Simulation summary

Crystal & Space group & Case & Theory & Remark & ΔH$_{f}$ [eV/atom] & measured \\
\hline
RuMo$_{3}$V$_{4}$ & P4/mmm & - & LDA & - & -0.18 & - \\
Y2Ga2Se & R-3m & - & LAK & doubtful: it includes the strain energy of another functional's geometry & -1.24 & - \\
CuUKTe$_{3}$ & Cmcm & - & LDA & - & -0.58 & - \\
Ca2AlBiO6 & I4/m & - & WC & doubtful: it includes the strain energy of another functional's geometry & -2.32 & - \\
YSc2In2N5 & R3m & - & PET-OMAD-S (machine-learned potential) & - & -1.12 & - \\
PbCu$_{2}$SeTe$_{2}$ & Cmc2$_{1}$ & - & BEEF-vdW & doubtful: it includes the strain energy of another functional's geometry & -0.11 & - \\
SnPTe$_{3}$ & R$\bar{3}$ & - & HSE06+D3(BJ) & doubtful: it includes the strain energy of another functional's geometry & 0.12 & - \\
B$_{3}$NAs$_{2}$ & P3m1 & - & PET-OMat-S (machine-learned potential) & - & 0.17 & - \\
Sn$_{2}$In$_{3}$Ag$_{3}$Au$_{4}$ & R3m & - & PBEsol & - & -0.09 & - \\
CoSi$_{2}$ & P6/mmm & - & r²SCAN & - & 0.49 & CoSi2 (Fm-3m): formation enthalpy = -102.93 kJ/mol \\
In$_{4}$P$_{3}$Bi & I$\bar{4}$2m & - & PET-OMAD-S (machine-learned potential) & - & -0.10 & - \\
Cu$_{3}$Pt$_{2}$Ir & Pmmm & - & r²SCAN & - & -0.03 & - \\
B$_{6}$NAs$_{5}$ & Pmm2 & - & LDA & doubtful: it includes the strain energy of another functional's geometry & -0.01 & - \\
GaInB$_{2}$As$_{4}$ & Cm & - & PET-MAD-S 1.6 (machine-learned potential) & - & -0.06 & - \\
chi-Co$_{3}$W & - & ferromagnetically ordered & PBEsol & - & -0.14 & - \\
HfOs4Zn2Ge & P4/mmm & - & r²SCAN & - & 0.01 & - \\
V$_{2}$Nb$_{2}$Ti$_{3}$ & C2/m & - & HSE06 & - & 0.07 & - \\
Co$_{6}$RhMo & P4/mmm & - & PET-OMat-S (machine-learned potential) & - & 0.06 & - \\
GaAgMgTe$_{3}$ & Cm & - & PBEsol & - & -0.40 & - \\
Hf$_{2}$Si & P$\bar{6}$2m & - & BEEF-vdW & - & -0.66 & Hf2Si (I4/mcm): formation enthalpy = -190 kJ/mol (298 K) \\
CoYF$_{5}$ & C2/c & - & r²SCAN & - & -3.49 & - \\
V$_{2}$Ti$_{2}$HfN$_{5}$ & R3m & - & HSE06 & doubtful: it includes the strain energy of another functional's geometry & -1.46 & - \\
Rh4Pt6NiRu & P-1 & - & HSE06 & doubtful: it includes the strain energy of another functional's geometry & -0.07 & - \\
Al$_{2}$Cr$_{3}$B$_{2}$ & Cmmm & - & r²SCAN & not the ground state; doubtful: it includes the strain energy of another functional's geometry & -0.30 & - \\
Pt$_{3}$Mo & I4/mmm & - & r²SCAN & - & -0.29 & - \\
Zn$_{2}$TlRbP$_{2}$ & P$\bar{3}$m1 & - & LDA & doubtful: it includes the strain energy of another functional's geometry & -0.24 & - \\
V$_{5}$C$_{6}$ & Cmmm & - & SOGGA & doubtful: it includes the strain energy of another functional's geometry & 0.13 & - \\
HgAu$_{2}$SiS$_{2}$Se$_{2}$ & Fmm2 & - & r²SCAN & - & -0.21 & - \\
AgNi & Pmma & - & optB88-vdW & doubtful: it includes the strain energy of another functional's geometry & 0.28 & - \\
Pt$_{4}$NbSSe$_{9}$ & P3m1 & - & r2SCAN+rVV10 & - & -0.56 & - \\
Au$_{2}$VNb$_{2}$ & I4/mmm & - & r2SCAN+SOC & - & -0.17 & - \\
CdSn2S3 & Cmcm & - & rev-vdW-DF2 & - & -0.57 & - \\